Relaxed structures from a DFT study of Hf on Al's site in Al2O3 (C2/m)

They can include metastable forms and reference structures, such as a clean host or a free molecule. Learned potentials proposed many of the starting structures, and made any amorphous part.

A periodic cell (Al75HfO114, charge -1), relaxed in HSE06:
190
Lattice="1.3533 11.64 -5.4554 -10.4556 5.82 -5.4297 3.1978 7.275 10.8979" pbc="T T T"
Al -8.462 14.548 -9.282
Al -8.447 17.456 -9.291
O -8.036 11.638 -7.581
O -8.063 14.53 -7.588
O -8.061 17.451 -7.59
Al -5.202 13.109 -7.039
Al -5.215 16.015 -7.039
O -4.283 11.64 -6.769
O -4.271 14.563 -6.763
Al -8.362 15.985 -6.462
Al -8.34 10.19 -6.444
Al -8.348 13.092 -6.436
Al -2.437 14.571 -6.421
O -6.569 15.962 -5.871
O -6.572 18.944 -5.872
O -6.507 10.188 -5.818
O -0.616 11.648 -5.817
O -6.507 13.091 -5.813
O -8.495 8.733 -5.082
O -2.601 10.194 -5.074
O -8.492 11.635 -5.079
O -2.6 13.109 -5.062
O -8.506 14.527 -5.089
O -2.571 16.01 -5.099
Al -0.771 10.187 -4.455
Al -6.654 11.65 -4.453
Al -0.763 13.097 -4.455
Al -6.647 14.563 -4.47
Al -6.75 17.454 -4.497
Al -6.649 20.343 -4.469
Al -6.657 5.831 -4.431
Al -6.662 8.735 -4.446
O -4.999 17.452 -4.436
O 1.084 13.089 -4.154
O -4.82 8.75 -4.123
O 1.069 10.185 -4.145
O -4.817 11.678 -4.12
O -4.826 14.629 -4.119
Al -3.886 7.295 -3.824
Al -3.894 10.215 -3.822
Al -3.9 13.17 -3.802
Al -3.867 16.182 -3.791
Al -3.868 18.725 -3.794
O -6.969 4.378 -3.299
O -6.975 7.287 -3.311
O -1.068 8.726 -3.324
O -6.97 10.192 -3.316
O -1.07 11.636 -3.319
O -6.976 13.096 -3.317
O -1.026 14.544 -3.326
O -7.056 15.992 -3.341
O -7.057 18.918 -3.34
O -6.98 21.813 -3.319
O -3.375 19.298 -2.152
O -3.445 4.369 -2.126
O -3.452 7.274 -2.132
O -3.491 10.15 -2.115
O -3.504 12.993 -2.096
O -3.37 15.612 -2.148
Al -0.665 5.814 -1.62
Al -6.577 7.263 -1.593
Al -0.675 8.717 -1.615
Al -6.573 10.165 -1.606
Al -0.678 11.628 -1.609
Al -6.578 13.071 -1.61
Al -0.689 14.538 -1.609
Al -6.648 15.963 -1.644
Al -6.646 18.952 -1.643
Al -6.588 21.844 -1.61
O -5.603 5.823 -1.404
O -5.752 17.458 -1.399
O 0.277 4.363 -1.343
O 0.266 7.266 -1.337
O -5.637 8.717 -1.319
O 0.257 10.172 -1.336
O -5.65 11.617 -1.303
O 0.256 13.083 -1.333
O -5.671 14.537 -1.308
O 0.293 15.964 -1.312
Hf -3.694 17.455 -1.334
O -5.673 20.382 -1.313
Al -3.779 5.82 -0.983
Al -3.797 8.697 -0.966
Al -3.803 11.573 -0.965
Al 2.092 13.098 -1.038
Al -3.809 14.408 -0.922
Al -3.809 20.503 -0.929
O -1.949 2.905 -0.366
O -1.937 5.819 -0.364
O -1.948 8.726 -0.358
O -7.868 10.179 -0.364
O -7.865 13.079 -0.351
O -1.823 17.462 -0.371
O -1.954 11.607 -0.345
O -1.921 14.479 -0.307
O 1.925 11.632 0.328
O 1.949 14.558 0.345
O -3.925 7.265 0.355
O -3.952 10.154 0.394
O -3.953 13.036 0.404
O -3.918 15.886 0.389
O -3.918 19.03 0.387
O -3.954 21.874 0.392
Al -2.108 4.366 0.996
Al -2.101 7.276 0.999
Al -2.098 10.173 1.006
Al -8.016 11.622 1.009
Al -2.087 13.073 1.022
Al -2.103 15.968 1.012
Al -2.105 18.954 1.01
O -0.254 4.363 1.293
O -0.247 7.281 1.315
O -6.183 8.638 1.331
O -0.25 10.181 1.33
O -6.181 11.589 1.34
O -0.248 13.086 1.345
O -6.176 14.523 1.336
O -0.262 16 1.345
O -6.141 17.45 1.292
O -0.262 18.929 1.342
O -6.184 20.364 1.321
Al 0.66 2.906 1.589
Al 0.67 5.818 1.599
Al 0.688 8.729 1.614
Al -5.259 10.097 1.646
Al 0.679 11.632 1.621
Al -5.259 13.051 1.635
Al 0.684 14.546 1.612
Al -5.223 15.978 1.604
Al 0.664 17.464 1.617
Al -5.223 18.919 1.604
O -2.375 8.734 2.138
O -2.423 17.462 2.112
O -2.314 5.822 2.151
O -2.401 11.628 2.15
O -2.405 14.528 2.162
O -2.404 20.395 2.159
O 1.056 2.912 3.29
O 1.044 5.817 3.318
O 1.09 8.736 3.327
O -4.858 10.277 3.35
O 1.076 11.639 3.331
O -4.842 13.119 3.333
O 1.071 14.554 3.327
O -4.835 16.01 3.318
O 1.068 17.469 3.325
O 1.07 20.379 3.333
Al -1.878 5.823 3.839
Al -2.023 17.465 3.827
Al -2.031 8.744 3.853
Al -2.018 11.643 3.858
Al -2.01 14.55 3.861
O -1.049 7.318 4.15
O -1.078 10.192 4.142
O -7.007 11.659 4.15
O -1.077 13.095 4.143
O -6.99 14.555 4.137
O -1.085 16.014 4.129
Al 0.768 4.343 4.454
Al 0.776 7.283 4.463
Al 0.751 10.186 4.467
Al -5.153 11.692 4.475
Al 0.753 13.097 4.464
Al -5.145 14.569 4.462
Al 0.755 16.014 4.458
Al 0.751 18.928 4.469
O -3.273 8.8 5.144
O 2.582 10.177 5.087
O -3.307 11.668 5.105
O 2.577 13.104 5.08
O -3.31 14.56 5.094
O 2.581 16.017 5.076
O 0.6 5.82 5.819
O 0.612 8.733 5.831
O 0.611 11.644 5.823
O -5.301 13.109 5.827
O 0.6 14.559 5.82
Al 2.443 8.724 6.445
Al 2.453 11.636 6.435
Al 2.434 14.55 6.439
Al -3.443 10.209 6.477
O -1.603 10.208 6.797
O -1.612 13.111 6.77
Al -0.681 8.745 7.081
Al -0.673 11.662 7.078
O 2.13 7.268 7.576
O 2.148 10.185 7.573
O 2.144 13.086 7.568
Al 2.515 7.288 9.286
Al 2.531 10.189 9.283

A periodic cell (Al75HfO114, net moment 1 μB), relaxed in HSE06:
190
Lattice="1.3533 11.64 -5.4554 -10.4556 5.82 -5.4297 3.1978 7.275 10.8979" pbc="T T T"
Al -8.418 17.436 -9.267
O -8.045 11.632 -7.567
O -8.027 14.547 -7.566
O -8.024 17.458 -7.558
Al -5.223 13.086 -7.063
Al -5.219 16.004 -7.057
O -4.294 11.628 -6.775
O -4.288 14.541 -6.779
Al -2.454 14.511 -6.46
Al -8.351 10.183 -6.429
Al -8.341 13.094 -6.436
Al -8.337 16.005 -6.428
O -6.511 10.18 -5.811
O -0.599 11.597 -5.828
O -6.512 13.092 -5.813
O -6.505 16.005 -5.804
O -6.508 18.915 -5.792
O -8.477 8.717 -5.079
O -2.595 10.163 -5.086
O -8.479 11.648 -5.082
O -2.615 13.046 -5.102
O -8.494 14.561 -5.067
O -2.714 16.005 -5.078
Al -6.654 8.728 -4.454
Al -0.75 10.132 -4.46
Al -6.655 11.637 -4.455
Al -0.739 12.966 -4.493
Al -6.66 5.815 -4.445
Al -6.681 14.542 -4.448
Al -6.678 17.476 -4.439
Al -6.659 20.376 -4.426
O -4.824 8.73 -4.128
O 1.1 10.165 -4.136
O -4.826 11.631 -4.123
O 1.121 13.081 -4.128
O -4.852 14.516 -4.127
O -4.847 17.495 -4.123
Al -3.891 7.276 -3.843
Al -3.884 10.181 -3.838
Al -3.884 13.082 -3.835
Al -4.008 16.005 -3.822
O -6.974 4.361 -3.309
O -6.981 7.276 -3.314
O -1.065 8.703 -3.318
O -6.987 10.184 -3.316
O -1.047 11.556 -3.326
O -6.996 13.087 -3.311
O -1.114 14.229 -3.255
O -6.959 16.007 -3.306
O -6.981 18.923 -3.293
O -6.968 21.832 -3.295
O -3.479 4.365 -2.099
O -3.499 7.298 -2.139
O -9.338 8.718 -2.081
O -3.496 10.196 -2.13
O -3.513 13.096 -2.123
O -3.537 16.006 -2.137
O -3.509 18.919 -2.121
Al -0.674 2.896 -1.6
Al -0.675 5.835 -1.601
Al -6.588 7.283 -1.602
Al -0.651 8.744 -1.618
Al -6.583 10.193 -1.607
Al -0.65 11.66 -1.619
Al -6.588 13.097 -1.602
Al -0.672 14.579 -1.586
Al -6.584 16.008 -1.59
Al -0.673 17.441 -1.588
Al -6.574 18.92 -1.59
Al -6.565 21.825 -1.592
O 0.238 4.365 -1.282
O -5.645 5.829 -1.324
O 0.275 7.283 -1.322
O -5.652 8.74 -1.323
O 0.281 10.196 -1.321
O -5.65 11.645 -1.316
O 0.285 13.111 -1.292
O -5.653 14.55 -1.309
O 0.338 16.01 -1.279
O -5.649 17.462 -1.3
O -5.636 20.372 -1.302
Al -3.81 5.86 -1.005
Al -3.813 8.752 -0.999
Al -3.805 11.65 -0.991
Al 2.115 13.096 -0.98
Al -3.81 14.55 -0.986
Al -3.806 17.464 -0.986
Al -3.791 20.371 -0.99
O -1.981 2.798 -0.37
O -1.982 5.934 -0.371
O -1.953 8.777 -0.378
O -1.955 11.662 -0.373
O -1.972 14.56 -0.352
O -1.973 17.455 -0.354
O -7.851 10.193 -0.335
O -7.861 13.109 -0.335
O -3.969 7.327 0.351
O -3.95 10.212 0.365
O 1.963 11.645 0.374
O -3.952 13.104 0.373
O 1.975 14.554 0.385
O -3.959 16.007 0.372
O -3.95 18.913 0.376
O -3.937 21.817 0.372
Al -2.093 7.409 0.959
Al -2.105 10.244 0.988
Al -8.012 11.648 1.026
Al -2.114 13.117 0.997
Al -2.124 16.009 1.002
Al -2.118 18.911 0.995
Hf -2.166 4.367 1.243
O -0.234 7.291 1.325
O -6.175 8.744 1.341
O -0.259 10.21 1.319
O -6.173 11.649 1.341
O -0.271 13.111 1.333
O -6.176 14.553 1.343
O -0.277 16.006 1.328
O -6.181 17.458 1.346
O -0.279 18.906 1.324
O -6.172 20.362 1.34
O -0.129 4.367 1.402
Al 0.754 2.865 1.644
Al 0.755 5.869 1.644
Al -5.235 7.292 1.623
Al 0.676 8.759 1.619
Al -5.235 10.196 1.622
Al 0.67 11.661 1.619
Al -5.237 13.101 1.625
Al 0.671 14.56 1.617
Al -5.242 16.006 1.626
Al 0.665 17.457 1.611
Al -5.239 18.908 1.623
Al -5.224 21.809 1.623
O -2.402 8.82 2.124
O -2.419 11.672 2.135
O -2.434 14.559 2.14
O -2.438 17.458 2.136
O -2.426 20.367 2.129
O -2.469 6.146 2.198
O 1.075 8.742 3.327
O -4.833 10.187 3.329
O 1.072 11.644 3.327
O -4.833 13.095 3.331
O 1.069 14.549 3.324
O -4.848 16.008 3.333
O 1.063 17.448 3.318
O 1.052 20.346 3.305
O 1.117 5.841 3.35
Al -2.009 8.719 3.832
Al -2.015 11.636 3.842
Al -2.017 14.543 3.841
Al -2.027 17.449 3.837
O -1.08 10.183 4.138
O -6.978 11.635 4.148
O -1.081 13.092 4.136
O -1.087 15.999 4.129
O -1.07 7.269 4.159
O -6.981 14.544 4.15
Al 0.742 18.893 4.447
Al 0.799 4.37 4.479
Al 0.761 7.286 4.477
Al 0.756 10.19 4.465
Al -5.137 11.637 4.466
Al 0.759 13.096 4.461
Al -5.139 14.545 4.465
Al 0.755 15.998 4.455
O -3.307 8.723 5.083
O 2.587 10.19 5.092
O -3.306 11.635 5.091
O 2.591 13.095 5.09
O -3.305 14.542 5.089
O 2.595 15.993 5.083
O 0.62 5.829 5.841
O 0.606 8.734 5.827
O 0.604 11.64 5.83
O -5.289 13.084 5.829
O 0.604 14.544 5.818
Al -3.461 10.181 6.449
Al 2.44 14.531 6.446
Al 2.439 8.731 6.451
Al 2.435 11.635 6.453
O -1.622 10.186 6.786
O -1.622 13.089 6.787
Al -0.698 8.721 7.056
Al -0.683 11.637 7.082
O 2.134 7.28 7.588
O 2.127 10.184 7.591
O 2.127 13.088 7.589
Al 2.547 7.268 9.286

A periodic cell (Al75HfO114, charge +1), relaxed in HSE06:
190
Lattice="1.3533 11.64 -5.4554 -10.4556 5.82 -5.4297 3.1978 7.275 10.8979" pbc="T T T"
Al -8.429 17.443 -9.272
O -8.045 11.632 -7.572
O -8.025 14.546 -7.568
O -8.027 17.455 -7.564
Al -5.226 13.089 -7.059
Al -5.233 16.007 -7.059
O -4.283 11.64 -6.764
O -4.296 14.547 -6.776
Al -2.475 14.519 -6.482
Al -8.336 10.181 -6.437
Al -8.334 13.094 -6.44
Al -8.339 15.999 -6.431
O -6.503 10.183 -5.81
O -0.598 11.623 -5.817
O -6.508 13.094 -5.809
O -6.512 16.004 -5.802
O -6.513 18.917 -5.797
O -8.468 8.716 -5.087
O -2.588 10.179 -5.08
O -8.47 11.65 -5.087
O -2.587 13.087 -5.077
O -8.5 14.55 -5.066
O -2.691 16.005 -5.095
Al -6.646 8.73 -4.456
Al -0.752 10.145 -4.456
Al -6.647 11.638 -4.454
Al -0.748 12.989 -4.466
Al -6.664 5.819 -4.444
Al -6.682 14.542 -4.445
Al -6.679 17.467 -4.438
Al -6.664 20.375 -4.436
O -4.818 8.734 -4.123
O 1.088 10.173 -4.132
O -4.818 11.634 -4.119
O 1.101 13.101 -4.119
O -4.846 14.525 -4.121
O -4.844 17.483 -4.121
Al -3.886 7.278 -3.843
Al -3.877 10.183 -3.831
Al -3.886 13.088 -3.829
Al -3.981 16.004 -3.824
O -6.977 4.366 -3.31
O -6.988 7.284 -3.313
O -1.07 8.709 -3.317
O -6.988 10.185 -3.313
O -1.056 11.592 -3.314
O -6.994 13.084 -3.308
O -6.966 16.003 -3.308
O -6.985 18.922 -3.304
O -6.976 21.828 -3.303
O -1.093 14.397 -3.231
O -3.49 4.367 -2.113
O -3.498 7.294 -2.132
O -3.482 10.193 -2.124
O -3.487 13.099 -2.123
O -3.472 16.005 -2.144
O -3.486 18.915 -2.125
Al -0.646 5.831 -1.639
Al -6.59 7.288 -1.604
Al -0.66 8.726 -1.615
Al -6.577 10.192 -1.603
Al -0.662 11.621 -1.603
Al -6.575 13.098 -1.601
Al -6.58 16.006 -1.598
Al -6.571 18.915 -1.601
Al -6.567 21.82 -1.598
Al -0.651 14.507 -1.52
Al -0.651 17.51 -1.521
O 0.254 16.008 -1.389
O 0.247 4.361 -1.291
O -5.656 5.831 -1.322
O 0.278 7.277 -1.32
O -5.644 8.737 -1.315
O 0.277 10.174 -1.32
O -5.639 11.644 -1.316
O 0.288 13.065 -1.295
O -5.637 14.554 -1.319
O -5.635 17.457 -1.317
O -5.633 20.366 -1.311
Al -3.832 5.855 -1.026
Al -3.805 8.75 -0.994
Al -3.798 11.648 -0.987
Al 2.124 13.08 -0.98
Al -3.8 14.55 -0.987
Al -3.798 17.464 -0.989
Al -3.791 20.371 -0.99
O -1.962 2.84 -0.4
O -1.964 5.889 -0.401
O -1.955 8.747 -0.364
O -1.959 11.649 -0.362
O -7.861 10.19 -0.344
O -7.859 13.104 -0.342
O -1.967 14.552 -0.339
O -1.967 17.462 -0.342
O -3.945 7.285 0.377
O -3.947 10.194 0.373
O 1.959 11.64 0.369
O -3.949 13.1 0.375
O 1.949 14.562 0.365
O -3.949 16.007 0.366
O -3.947 18.913 0.373
O -3.942 21.821 0.372
Al -2.105 7.382 0.988
Al -2.113 10.227 1
Al -8.015 11.64 1.018
Al -2.122 13.107 1.016
Al -2.125 16.01 1.019
Al -2.123 18.919 1.01
Hf -2.081 4.366 1.092
O -0.255 7.27 1.334
O -6.176 8.738 1.336
O -0.271 10.201 1.321
O -6.176 11.643 1.337
O -0.275 13.108 1.329
O -6.175 14.55 1.335
O -0.271 16.008 1.305
O -6.177 17.458 1.335
O -0.277 18.906 1.324
O -6.173 20.366 1.336
O -0.091 4.366 1.38
Al 0.782 2.858 1.642
Al 0.781 5.875 1.642
Al -5.244 7.286 1.626
Al 0.665 8.75 1.614
Al -5.239 10.191 1.625
Al 0.664 11.654 1.615
Al -5.24 13.096 1.624
Al 0.668 14.557 1.623
Al -5.24 16.004 1.616
Al 0.667 17.458 1.621
Al -5.239 18.911 1.616
Al -5.23 21.816 1.622
O -2.41 8.779 2.14
O -2.425 11.66 2.143
O -2.431 14.56 2.147
O -2.431 17.462 2.145
O -2.428 20.37 2.134
O -2.447 5.975 2.223
O 1.074 8.742 3.318
O -4.831 10.183 3.329
O 1.073 11.646 3.319
O -4.832 13.09 3.329
O 1.072 14.554 3.323
O -4.848 16.005 3.326
O 1.07 17.453 3.323
O 1.054 20.352 3.309
O 1.09 2.897 3.353
O 1.089 5.838 3.353
Al -2.019 11.652 3.849
Al -2.012 14.552 3.848
Al -2.014 17.458 3.846
Al -2.017 8.756 3.85
O -1.078 10.202 4.137
O -6.983 11.632 4.145
O -1.077 13.1 4.135
O -6.979 14.536 4.147
O -1.077 16.006 4.13
O -1.064 7.312 4.159
Al 0.773 4.368 4.47
Al 0.773 7.298 4.474
Al 0.76 10.196 4.455
Al -5.141 11.636 4.466
Al 0.762 13.097 4.456
Al -5.132 14.541 4.459
Al 0.761 15.999 4.459
Al 0.752 18.899 4.451
O -3.31 8.729 5.092
O 2.591 10.188 5.08
O -3.31 11.64 5.094
O 2.595 13.094 5.078
O -3.302 14.544 5.091
O 2.597 15.999 5.082
O 0.598 5.817 5.821
O 0.609 8.733 5.821
O 0.606 11.641 5.82
O -5.297 13.093 5.83
O 0.608 14.548 5.816
Al 2.442 8.728 6.441
Al 2.44 11.637 6.431
Al 2.443 14.539 6.434
Al -3.467 10.187 6.454
O -1.623 10.184 6.784
O -1.623 13.095 6.786
Al -0.694 8.722 7.055
Al -0.686 11.639 7.066
O 2.127 7.275 7.581
O 2.131 10.184 7.571
O 2.13 13.088 7.57
Al 2.541 7.263 9.282
Al 2.555 10.164 9.26

A periodic cell (Al75HfO114, charge +1), relaxed in HSE06:
190
Lattice="1.3533 11.64 -5.4554 -10.4556 5.82 -5.4297 3.1978 7.275 10.8979" pbc="T T T"
Al -8.43 17.444 -9.272
O -8.046 11.633 -7.572
O -8.027 14.547 -7.568
O -8.028 17.455 -7.564
Al -5.227 13.09 -7.059
Al -5.234 16.007 -7.059
O -4.285 11.64 -6.764
O -4.298 14.548 -6.776
Al -2.476 14.519 -6.483
Al -8.337 10.182 -6.437
Al -8.335 13.094 -6.44
Al -8.341 15.999 -6.431
O -6.504 10.183 -5.81
O -0.6 11.623 -5.817
O -6.51 13.094 -5.809
O -6.514 16.004 -5.802
O -6.515 18.918 -5.796
O -8.469 8.716 -5.087
O -2.59 10.179 -5.08
O -8.471 11.651 -5.087
O -2.589 13.087 -5.077
O -8.502 14.551 -5.066
O -2.692 16.006 -5.095
Al -6.647 8.731 -4.456
Al -0.754 10.145 -4.456
Al -6.649 11.638 -4.454
Al -0.749 12.99 -4.466
Al -6.666 5.82 -4.444
Al -6.684 14.543 -4.445
Al -6.681 17.468 -4.438
Al -6.666 20.376 -4.436
O -4.82 8.734 -4.123
O 1.087 10.174 -4.132
O -4.819 11.635 -4.119
O 1.1 13.102 -4.119
O -4.847 14.526 -4.121
O -4.846 17.483 -4.121
Al -3.887 7.278 -3.843
Al -3.879 10.184 -3.831
Al -3.888 13.088 -3.829
Al -3.983 16.005 -3.824
O -6.979 4.366 -3.31
O -6.99 7.285 -3.313
O -1.072 8.71 -3.317
O -6.99 10.185 -3.313
O -1.057 11.593 -3.314
O -6.996 13.084 -3.308
O -6.968 16.004 -3.308
O -6.987 18.923 -3.304
O -6.977 21.828 -3.303
O -1.094 14.398 -3.231
O -3.491 4.367 -2.113
O -3.5 7.295 -2.132
O -3.483 10.194 -2.124
O -3.488 13.099 -2.123
O -3.473 16.006 -2.144
O -3.487 18.915 -2.125
Al -0.647 5.831 -1.639
Al -6.592 7.288 -1.604
Al -0.661 8.727 -1.615
Al -6.579 10.193 -1.603
Al -0.663 11.621 -1.603
Al -6.577 13.098 -1.601
Al -6.582 16.006 -1.598
Al -6.572 18.915 -1.601
Al -6.568 21.82 -1.598
Al -0.653 14.508 -1.52
Al -0.652 17.51 -1.521
O 0.252 16.009 -1.389
O 0.246 4.361 -1.291
O -5.657 5.831 -1.322
O 0.277 7.277 -1.32
O -5.646 8.737 -1.315
O 0.276 10.174 -1.32
O -5.64 11.645 -1.316
O 0.287 13.065 -1.295
O -5.639 14.554 -1.319
O -5.637 17.457 -1.317
O -5.634 20.367 -1.311
Al -3.834 5.855 -1.026
Al -3.807 8.751 -0.994
Al -3.8 11.649 -0.987
Al 2.122 13.08 -0.98
Al -3.802 14.551 -0.987
Al -3.8 17.465 -0.989
Al -3.793 20.372 -0.989
O -1.964 2.841 -0.401
O -1.966 5.89 -0.402
O -1.957 8.747 -0.364
O -1.96 11.65 -0.361
O -7.863 10.19 -0.344
O -7.86 13.104 -0.342
O -1.968 14.553 -0.339
O -1.968 17.462 -0.341
O -3.946 7.286 0.377
O -3.949 10.195 0.373
O 1.957 11.641 0.369
O -3.951 13.101 0.375
O 1.947 14.562 0.365
O -3.951 16.007 0.366
O -3.949 18.913 0.373
O -3.944 21.822 0.372
Al -2.107 7.383 0.988
Al -2.115 10.228 1
Al -8.016 11.641 1.019
Al -2.124 13.108 1.016
Al -2.126 16.011 1.019
Al -2.124 18.919 1.011
Hf -2.083 4.367 1.091
O -0.257 7.271 1.334
O -6.178 8.738 1.336
O -0.273 10.202 1.321
O -6.177 11.643 1.337
O -0.276 13.109 1.329
O -6.176 14.551 1.335
O -0.272 16.008 1.305
O -6.179 17.458 1.335
O -0.278 18.906 1.324
O -6.175 20.366 1.336
O -0.093 4.367 1.38
Al 0.781 2.859 1.642
Al 0.779 5.876 1.642
Al -5.246 7.286 1.626
Al 0.663 8.751 1.614
Al -5.241 10.191 1.625
Al 0.663 11.655 1.615
Al -5.242 13.096 1.624
Al 0.667 14.557 1.623
Al -5.241 16.005 1.616
Al 0.666 17.459 1.621
Al -5.241 18.911 1.616
Al -5.231 21.816 1.622
O -2.412 8.78 2.14
O -2.427 11.66 2.143
O -2.432 14.56 2.147
O -2.432 17.462 2.145
O -2.43 20.37 2.134
O -2.448 5.976 2.223
O 1.072 8.742 3.319
O -4.833 10.184 3.329
O 1.072 11.647 3.319
O -4.833 13.091 3.329
O 1.07 14.554 3.324
O -4.849 16.006 3.326
O 1.068 17.454 3.323
O 1.052 20.353 3.309
O 1.089 2.898 3.353
O 1.087 5.839 3.353
Al -2.021 11.652 3.849
Al -2.013 14.552 3.848
Al -2.016 17.458 3.846
Al -2.018 8.756 3.85
O -1.08 10.203 4.137
O -6.985 11.633 4.145
O -1.079 13.1 4.135
O -6.981 14.537 4.147
O -1.079 16.006 4.13
O -1.066 7.313 4.159
Al 0.771 4.369 4.471
Al 0.772 7.298 4.474
Al 0.759 10.196 4.455
Al -5.143 11.636 4.466
Al 0.76 13.097 4.456
Al -5.134 14.541 4.459
Al 0.76 16 4.459
Al 0.751 18.899 4.451
O -3.311 8.729 5.092
O 2.589 10.189 5.08
O -3.312 11.641 5.094
O 2.593 13.094 5.078
O -3.303 14.545 5.091
O 2.595 15.999 5.082
O 0.596 5.818 5.821
O 0.607 8.734 5.821
O 0.605 11.642 5.82
O -5.299 13.094 5.83
O 0.606 14.549 5.816
Al 2.44 8.728 6.441
Al 2.438 11.637 6.431
Al 2.442 14.54 6.434
Al -3.468 10.187 6.454
O -1.625 10.184 6.784
O -1.625 13.096 6.786
Al -0.695 8.723 7.055
Al -0.688 11.64 7.066
O 2.125 7.276 7.581
O 2.129 10.185 7.571
O 2.128 13.089 7.57
Al 2.539 7.264 9.282
Al 2.553 10.164 9.26

A periodic cell (Al75HfO114, net moment 1 μB), relaxed in HSE06:
190
Lattice="1.3533 11.64 -5.4554 -10.4556 5.82 -5.4297 3.1978 7.275 10.8979" pbc="T T T"
Al -8.452 14.557 -9.275
Al -8.442 17.46 -9.281
O -8.032 11.641 -7.579
O -8.039 14.545 -7.577
O -8.04 17.453 -7.578
Al -5.217 16.008 -7.055
Al -5.207 13.104 -7.045
O -4.283 11.639 -6.775
O -4.272 14.559 -6.768
Al -8.34 10.19 -6.441
Al -8.344 13.094 -6.439
Al -2.433 14.554 -6.439
Al -8.349 15.997 -6.444
O -6.509 10.185 -5.818
O -0.614 11.648 -5.816
O -6.511 13.091 -5.815
O -6.525 15.996 -5.829
O -6.526 18.911 -5.829
O -8.496 8.73 -5.078
O -2.599 10.19 -5.079
O -8.492 11.635 -5.08
O -2.598 13.102 -5.071
O -8.5 14.536 -5.083
O -2.579 16.009 -5.09
Al -0.768 10.188 -4.455
Al -6.661 11.635 -4.454
Al -0.761 13.094 -4.454
Al -6.666 14.539 -4.465
Al -6.704 17.455 -4.467
Al -6.667 20.369 -4.464
Al -6.66 5.827 -4.444
Al -6.664 8.729 -4.45
O -4.89 17.455 -4.164
O -4.824 8.733 -4.125
O 1.073 10.19 -4.137
O -4.825 11.642 -4.127
O 1.084 13.093 -4.142
O -4.835 14.556 -4.147
Al -3.879 16.024 -3.856
Al -3.888 7.282 -3.829
Al -3.89 10.189 -3.83
Al -3.896 13.106 -3.82
O -6.968 4.377 -3.306
O -6.974 7.276 -3.312
O -1.072 8.73 -3.319
O -6.977 10.181 -3.315
O -1.072 11.638 -3.317
O -6.98 13.083 -3.315
O -1.043 14.546 -3.323
O -7.022 15.984 -3.338
O -7.023 18.927 -3.337
O -6.983 21.827 -3.316
O -3.436 15.678 -2.186
O -3.438 19.236 -2.189
O -3.467 4.367 -2.124
O -3.471 7.266 -2.128
O -3.486 10.153 -2.123
O -3.503 13.005 -2.112
Al -0.666 2.917 -1.612
Al -0.663 5.819 -1.614
Al -6.576 7.265 -1.605
Al -0.668 8.724 -1.613
Al -6.575 10.164 -1.608
Al -0.67 11.629 -1.61
Al -6.581 13.066 -1.608
Al -0.67 14.533 -1.611
Al -6.66 15.956 -1.632
Al -6.659 18.96 -1.632
Al -6.59 21.849 -1.606
O -5.776 17.458 -1.39
O 0.276 4.367 -1.334
O -5.628 5.819 -1.316
O 0.271 7.272 -1.331
O -5.634 8.714 -1.321
O 0.268 10.176 -1.33
O -5.646 11.615 -1.307
O 0.27 13.081 -1.329
O -5.671 14.534 -1.313
O 0.296 15.97 -1.321
O -5.672 20.384 -1.315
Hf -3.739 17.458 -1.232
Al -3.781 5.816 -0.991
Al -3.791 8.708 -0.985
Al -3.8 11.581 -0.977
Al 2.108 13.089 -1.018
Al -3.813 20.499 -0.951
Al -3.812 14.416 -0.947
O -1.955 2.912 -0.364
O -1.946 5.818 -0.361
O -1.953 8.721 -0.362
O -7.868 10.18 -0.362
O -1.955 11.613 -0.353
O -7.867 13.084 -0.351
O -1.838 17.46 -0.366
O -1.936 14.498 -0.339
O 1.946 11.632 0.346
O 1.957 14.55 0.349
O -3.933 7.265 0.363
O -3.95 10.163 0.385
O -3.952 13.048 0.39
O -3.923 15.891 0.383
O -3.924 19.027 0.381
O -3.953 21.868 0.384
Al -2.099 4.361 0.998
Al -2.095 7.275 0.998
Al -2.1 10.175 1.003
Al -8.023 11.64 1.01
Al -2.092 13.073 1.01
Al -2.095 15.965 1.017
Al -2.098 18.954 1.016
O -0.256 4.363 1.312
O -0.252 7.275 1.321
O -6.19 8.714 1.304
O -0.255 10.18 1.327
O -6.186 11.629 1.333
O -0.253 13.085 1.335
O -6.18 14.542 1.333
O -0.26 15.996 1.336
O -6.142 17.459 1.294
O -0.263 18.924 1.335
O -6.182 20.376 1.33
Al 0.669 2.905 1.602
Al 0.679 5.817 1.602
Al -5.233 7.246 1.598
Al 0.683 8.728 1.613
Al -5.255 10.165 1.631
Al 0.678 11.632 1.619
Al -5.254 13.081 1.63
Al 0.683 14.542 1.613
Al -5.229 15.99 1.613
Al 0.667 17.461 1.614
Al -5.23 18.929 1.612
O -2.368 5.819 2.149
O -2.392 8.729 2.135
O -2.409 11.629 2.142
O -2.426 17.46 2.11
O -2.406 20.394 2.149
O -2.406 14.527 2.151
O 1.076 2.902 3.305
O 1.054 5.818 3.317
O 1.091 8.738 3.323
O -4.858 10.269 3.338
O 1.082 11.641 3.328
O -4.84 13.122 3.33
O 1.076 14.549 3.325
O -4.834 16.012 3.32
O 1.069 17.464 3.321
O 1.072 20.373 3.326
Al -1.897 5.82 3.833
Al -2.021 8.743 3.846
Al -2.021 11.644 3.85
Al -2.024 17.463 3.827
Al -2.014 14.549 3.854
O -1.053 7.309 4.138
O -1.079 10.194 4.135
O -7.004 11.66 4.147
O -1.081 13.095 4.14
O -6.991 14.558 4.14
O -1.085 16.011 4.123
Al 0.773 4.349 4.451
Al 0.776 7.283 4.46
Al 0.75 10.188 4.466
Al -5.155 11.693 4.472
Al 0.749 13.097 4.466
Al -5.148 14.569 4.464
Al 0.755 16.01 4.457
Al 0.754 18.919 4.461
O -3.29 8.779 5.114
O 2.574 10.177 5.093
O -3.31 11.662 5.098
O 2.572 13.108 5.091
O -3.311 14.556 5.092
O 2.582 16.016 5.08
O 0.6 5.82 5.815
O 0.607 8.733 5.825
O 0.606 11.645 5.822
O -5.302 13.107 5.827
O 0.598 14.558 5.821
Al 2.436 8.731 6.448
Al 2.446 11.642 6.441
Al 2.432 14.555 6.444
Al -3.449 10.207 6.463
O -1.611 10.197 6.787
O -1.621 13.101 6.781
Al -0.682 8.739 7.074
Al -0.68 11.651 7.072
O 2.122 7.278 7.578
O 2.14 10.193 7.579
O 2.141 13.092 7.576
Al 2.517 7.291 9.286
